Within PBEsol on HSE06 geometries, B on Al's site next to Zr on Al's site in wurtzite AlN [P63mc] (charge 0, spin 1/2, about C1 symmetry, nucleus: Al with 4 N at 1.89 to 1.91 Å, 5.31 Å from the atom with the most spin) (remark: the sign means little, as η is near 1) is found to have an aluminum-27 nuclear quadrupole coupling eQV_zz/h of -1.27 MHz.

Ir_Al in alpha-Al₂O₃ [No. 167] (charge -2, spin 1, about C3 symmetry, nucleus: Al with 6 O at 1.91 to 1.93 Å, 2.7 Å from the atom with the most spin) was studied in r2SCAN on HSE06 geometries (remark: this charge is never the stable one), where its aluminum-27 nuclear quadrupole coupling eQV_zz/h equals 1.57 MHz and its Voronoi spin population of the atom equals -0.004 electrons.